trigonal Sr₂SeBr₂ in No. 164 was studied in r²SCAN+rVV10, where its bulk modulus B equals 22 GPa.

orthorhombic CuMnZrS₄ in No. 74 was studied in DFT-r2SCAN, where its bulk modulus B equals 82 GPa.

Within DFT-r2SCAN, orthorhombic GdTh₅ in No. 65 is found to have a bulk modulus B of 51 GPa.

orthorhombic Mn₃N₄ in No. 62 was studied in DFT-r2SCAN, where its bulk modulus B equals 196 GPa.